DFT results

DFT (PBE) gives Na4BrF3 (Pm-3m) (remark: doubtful: the cell and its end members may not have kept one structure) a ΔE_mix vs. Fm-3m NaF and Fm-3m NaBr of 191.9 meV/atom.
PET-MAD-S 1.6 (machine-learned potential) gives Na₄Br₃F (Pm-3m) (remark: doubtful: the cell and its end members may not have kept one structure) a ΔE_mix vs. Fm-3m NaF and Fm-3m NaBr of 138.5 meV/atom.